First-principles data

adsorbate-free GaAs(001) with the c(4×4)α structure, reaction GaCl(g) → GaCl* (adsorption of a growth species), 1.28 nm² cell / HSE06-D3(BJ)//r2SCAN+rVV10 (remark: not checked against measurements; a bond of the slab itself opens) / adsorption energy E_ads (negative if bound): -1.55 eV
α-cristobalite SiO2(101) with a single-silanol density of 4.9 nm⁻², reaction Ta-O-H* + GaMe3 → Ta-O-GaMe2* + CH4 (next cycle's ligand exchange; following O-H* + TaCl5 → O-TaCl4* + HCl and then O-TaCl4* + H2O → O-TaCl3(OH)* + HCl and then O-TaCl3(OH)* + H2O → O-TaCl2(OH)2* + HCl and then O-TaCl2(OH)2* + H2O → O-TaCl(OH)3* + HCl and then O-TaCl(OH)3* + H2O → O-Ta(OH)4* + HCl; the grafted Ta is bonded to one O and one OH of the surface), 1.63 nm² cell / r2SCAN+rVV10 (remark: other bonds change too; charges from the smooth valence density) / Bader partial charge q of the O reaction center in the transition state: -1.29 e / Bader partial charge q of the H reaction center in the transition state: 0.50 e / Bader partial charge q of the Ga reaction center in the transition state: 1.41 e / Bader partial charge q of the C reaction center in the transition state: -0.41 e
zinc-blende InP (F-43m), C on P's site next to P on In's site, charge 0, spin 1/2, about Cs symmetry, nucleus: P with 1 P at 2.37 Å and 3 In at 2.60 to 2.67 Å, 3.8 Å from the atom with the most spin, mean of 2 alike / HSE06 hybrid DFT / atomic spin population (Voronoi partitioning): 0.085 electrons / PAW-sphere s spin population of the atom: 0.009 electrons / net p-electron spin within the atom's projector augmented-wave sphere: 0.034 electrons / Nd↑ − Nd↓ in the atom's PAW sphere: 0.002 electrons
Cl-Si(100)(2×1) with one Si-Cl bond on each dimer atom, one impact of a neutral 75 eV Ar atom, incident along the normal, aimed at a point 0.1 Å from the highest atom, which is Cl, on a line that passes 0.10 Å from Cl 1.9 Å above the top and 0.67 Å from Si at the top, slab at 0 K, at the moment of the greatest force on the projectile / PBEsol on r2SCAN geometries (remark: not checked against measurements; one trajectory, not a mean) / potential energy relative to the slab at rest and the projectile at infinity: 37.38 eV